We ran DFT (r2SCAN) on BaAl2 [Fd-3m] and found that its reflectance (450 nm) is 60 %, its reflectance (550 nm) is 56 %, its reflectance (633 nm) is 62 % and its reflectance (650 nm) is 64 %.
We ran DFT (r2SCAN) on SrPt2In2 [I4/mmm] and found that its interband ε2 (3 eV) is 8.5 and its interband ε2 (5 eV) is 4.9.
When ZrTiMoO$_{6}$ [No. 7] is calculated with r2SCAN+U, the elastic constant (C46) is -1.0 GPa.
We ran DFT (r2SCAN) on Sr$_{3}$Al$_{2}$SnGe [No. 44] and found that its energy of formation is -0.6 eV per atom.
When C$_{28}$H$_{24}$N$_{4}$O$_{14}$S$_{6}$ [No. 2] is calculated with r2SCAN+rVV10, the nearest neighbours (H–O) is 0.99 Å, the nearest neighbours (C–H) is 1.08 Å, the nearest neighbours (O–N) is 1.23 Å, the nearest neighbours (C–O) is 1.32 Å, the nearest neighbours (C–C) is 1.38 Å and the nearest neighbours (O–S) is 1.54 Å.
We ran hybrid DFT (HSE06) on Ho4TiO4Se4 [C2/m] (remark: 4f levels left out) and found that its calculated band gap is 1.1 eV.
When C6H6N2O [P21/c] is calculated with hybrid DFT (HSE06), the calculated band gap is 4.7 eV.
When Ce$_{4}$Te$_{3}$S$_{4}$ [No. 12] is calculated with r2SCAN+rVV10, the energy above hull is 26 meV/atom, the cohesive energy is 5.38 eV/atom, the density is 5.21 g/cm³ and the formation energy with spin-orbit coupling is -1.988 eV/atom.
When Rb$_{3}$MnSc$_{2}$S$_{6}$ [No. 12] is calculated with r2SCAN shifted to the HSE06 gap, the refractive index at 589 nm (at 16° from c) is 2.32, the refractive index at 589 nm (at 34° from a) is 2.65 and the refractive index at 589 nm (along b) is 3.08.
We ran DFT (r2SCAN) on Co5Al [C2/m] and found that its nearest neighbours (Co–Co) is 2.41 Å and its nearest neighbours (Co–Al) is 2.47 Å.
When ScRh$_{3}$Ge$_{2}$ [No. 194] is calculated with DFT (r2SCAN), the mean interband ε2 from 800 to 2500 nm is 21.
We ran r2SCAN+SOC on Rb$_{2}$AgAuCl$_{6}$ [No. 139] and found that its valence spin splitting is 0.00 meV, its valence spin splitting coefficient α is 0.00 eV Å, its conduction spin splitting is 0.00 meV and its conduction spin splitting coefficient α is 0.00 eV Å.